Calculated properties

1. FeCo4Ni4 (I4/mmm), (001) face, 3.5 Å slab: HSE (remark: doubtful) electronic DOS in a window of about ±0.2 eV centered on the Fermi energy 0.219 states/eV per atom, spin polarisation in the vicinity of the Fermi level -45.17 %
2. Na3NbSe4 (I-43m), (001) surface, 11.0 Å film: HSE theoretical direct band gap 2.224 eV
3. BSiGeP (P-4): PET-OMat-S (machine-learned potential) G_Hill 82.29 GPa, E_Hill 196.5 GPa, elastic stiffness c11 192.0 GPa, elastic stiffness c12 67.63 GPa, elastic stiffness c13 64.03 GPa, elastic stiffness c33 188.5 GPa
4. LiTaCoAl (F-43m), neutral tantalum-on-lithium antisite (Ta_Li), 32-atom host supercell, chemical potentials taken from the elemental phases: r²SCAN formation energy E_f 2.50 eV